Calculated properties

Task: estimate the r2SCAN+SOC result for p-type transport in NiAs-type MgSe [P63/mmc].
Answer: highest power factor normalised by the relaxation time at room temperature 8.6 ×10¹⁰ W/(m K² s), highest power factor normalised by the relaxation time at 600 K 25 ×10¹⁰ W/(m K² s) and highest power factor normalised by the relaxation time at 900 K 49 ×10¹⁰ W/(m K² s)